Calculated properties

crystal & space group & system & functional & result \\
\hline
NbLiO$_{3}$ & R3c, No. 161 & LiNbO$_{3}$-type, equibiaxial tensile strain in the (10$\bar{1}$0) plane, relaxed along the plane normal & r²SCAN & distance between the Li-O neighbours that the load stretches most (at 0% biaxial strain) 2.049 Å; distance between the Li-O neighbours that the load stretches most (at 0.8% biaxial strain) 2.076 Å; distance between the Li-O neighbours that the load stretches most (at 2% biaxial strain) 2.121 Å; distance between the Li-O neighbours that the load stretches most (at 4% biaxial strain) 2.219 Å; distance between the Li-O neighbours that the load stretches most (at 5% biaxial strain) 2.305 Å; distance between the Li-O neighbours that the load stretches most (at 6% biaxial strain) 2.425 Å \\
TaLiO$_{3}$ & R3c, No. 161 & LiNbO$_{3}$-type phase, uniaxially strained normal to (10$\bar{1}$0), no Poisson relaxation & r²SCAN & distance between the Li-O neighbours that the load stretches most (at 0% tensile strain) 2.034 Å; distance between the Li-O neighbours that the load stretches most (at 1.2% tensile strain) 2.059 Å; distance between the Li-O neighbours that the load stretches most (at 3% tensile strain) 2.101 Å; distance between the Li-O neighbours that the load stretches most (at 6% tensile strain) 2.201 Å; distance between the Li-O neighbours that the load stretches most (at 7.5% tensile strain) 2.287 Å; distance between the Li-O neighbours that the load stretches most (at 8.1% tensile strain) 2.357 Å \\